First-principles data

| Formula | Space group | Method | Result |
|---|---|---|---|
| tetragonal ZnAg2Ba4 | #139 | DFT (r2SCAN) | R at λ = 450 nm 38 %; R at λ = 550 nm 35 %; R at λ = 633 nm 34 %; R at λ = 650 nm 40 % |
| monoclinic CrAgBaSe3 | #11 | DFT (r2SCAN) | magnetic moment 0.0 μ_B/atom |